Formula	Space group	System	experiment	Theory	Result
LaSb2As3	P-6m2, #187	+1.5% isotropic strain within the (10-10) plane	-	GGA-PBE	volume per atom 27.3 Å³/atom
La3Ni2B2N3	I4/mmm, #139	-2.4% isotropic strain within the (001) plane	unstrained La3Ni2B2N3 (tetragonal, I4/mmm): a = 3.725 Å, density 6.942 g/cm³ (calculated from X-ray cell)	r²SCAN	a-axis length 3.667 Å; unit-cell parameter c 20.46 Å; ρ 7.216 g cm⁻³; mean nearest-neighbour distance 2.042 Å; smallest first-neighbour distance of lanthanum 2.583 Å; maximum first-shell bond length around lanthanum 2.647 Å